Simulation summary

cubic Cu3Ti4O12 (Im-3, no. 204)
functional: r2SCAN
magnitude of the Ti quadrupole coupling constant: 5.36 MHz
highest-frequency Ti NQR line: 1.15 MHz
oxygen electric field gradient (V_zz): 7.61 ×10²¹ V/m²
quadrupole asymmetry parameter for oxygen: 0.65
magnitude of the O quadrupole coupling constant: 4.71 MHz
highest-frequency O NQR line: 1.32 MHz

Mg2Ni5ZnB2 (P4/mbm)
functional: r2SCAN
magnitude of the Zn quadrupole coupling constant: 1.00 MHz
highest-frequency Zn NQR line: 0.301 MHz
boron electric field gradient (V_zz): -0.52 ×10²¹ V/m²
quadrupole asymmetry parameter for boron: 0.52
magnitude of the B quadrupole coupling constant: 0.515 MHz
highest-frequency B NQR line: 0.269 MHz

monoclinic EuAsO2Cl (P21/m, no. 11)
functional: r2SCAN
magnitude of the As quadrupole coupling constant: 218 MHz
highest-frequency As NQR line: 121 MHz
chlorine electric field gradient (V_zz): -1.79 ×10²¹ V/m²
quadrupole asymmetry parameter for chlorine: 0.46
magnitude of the Cl quadrupole coupling constant: 3.54 MHz
highest-frequency Cl NQR line: 1.83 MHz

orthorhombic HoSCl (Pmmn, no. 59)
functional: r²SCAN+rVV10
magnitude of the Cl quadrupole coupling constant: 7.13 MHz
highest-frequency Cl NQR line: 3.80 MHz